Computed values

| crystal | symmetry | system | functional | lowest optical phonon at the zone centre (negative if imaginary) [cm⁻¹] |
|---|---|---|---|---|
| ordered CdS0.5Se0.5 | P3m1, no. 156 | [0001] axis strained uniaxially by -1.5% | PET-OMAD-S (machine-learned potential) | 35.35 |